crystal & space group & case & theory & remark & surface energy [J/m²] \\
\hline
Ba2SnBi2 & Immm & (010) surface, 11.1 Å film & HSE06 hybrid DFT & doubtful: it includes the strain energy of another functional's geometry & 0.38 \\
Ti$_{4}$C$_{3}$Bi (11$\bar{2}$0) & R$\bar{3}$m & d$_{slab}$ = 7.9 Å & MACE-MPA-0 (machine-learned potential) & - & 2.20 \\
Pd2NiGe4 & R-3m & (10-11) surface, 9.9 Å film & r2SCAN meta-GGA & - & 0.85 \\
PdAg$_{2}$GaF$_{6}$ (1 1 0) & P$\bar{1}$ & d$_{slab}$ = 9.7 Å & DFT (PBEsol) & doubtful: the cells may differ in a second way, such as a distortion that only some of them made, so their differences needn't come from the stated change & 0.44 \\
CaInF6 & Fm-3m & (001) surface, 17.2 Å film & DFT-LDA & doubtful: it includes the strain energy of another functional's geometry & 0.41 \\
AgGa$_{4}$Al$_{3}$ (0 1 0) & C2/m & d$_{slab}$ = 5.8 Å & DFT (PBEsol) & doubtful: the cells may differ in a second way, such as a distortion that only some of them made, so their differences needn't come from the stated change & 0.78 \\
TaCo$_{4}$Ga$_{3}$ (1 0 0) & I4/mmm & d$_{slab}$ = 10.2 Å & DFT (PBEsol) & - & 1.88 \\
Pt$_{3}$Ni$_{4}$ (11$\bar{2}$0) & R3m & d$_{slab}$ = 6.6 Å & MEAM (force field) & - & 1.95 \\
V$_{9}$Ir (0 1 0) & C2/m & d$_{slab}$ = 6.3 Å & r2SCAN meta-GGA & - & 2.90 \\
Co2Pd3 & R-3m & (10-11) surface, 6.9 Å film & SevenNet-l3i5 (machine-learned potential) & - & 1.31 \\
Sr$_{2}$Au (0 0 1) & Pnnm & d$_{slab}$ = 11.2 Å & SevenNet-l3i5 (machine-learned potential) & - & 0.26 \\
BaSrZnAl & R3m & (11-20) surface, 4.5 Å film & r2SCAN+SOC & doubtful: it includes the strain energy of another functional's geometry & 0.57 \\